Computed values

With r2SCAN + harmonic transition-state theory, we obtain for H_i diffusion in Rh (No. 225) (no tunneling) (remark: this method missed its lab check on activation energies) a diffusion coefficient ratio D(²H)/D(¹H) at 100 °C of 1.51, a diffusion coefficient ratio D(²H)/D(¹H) at 400 °C of 0.96 and a diffusion coefficient ratio D(²H)/D(¹H) at 800 °C of 0.81. With r2SCAN + harmonic transition-state theory, we obtain for H_i diffusion in NZr (No. 225) (no tunneling) (remark: not checked against measurements) a diffusion coefficient ratio D(²H)/D(¹H) at 100 °C of 0.82, a diffusion coefficient ratio D(²H)/D(¹H) at 400 °C of 0.83 and a diffusion coefficient ratio D(²H)/D(¹H) at 800 °C of 0.78.